Simulation summary

Calculations on zircon-type BNbO4 with GGA-PBE yield an E_form of -2.57 eV/atom.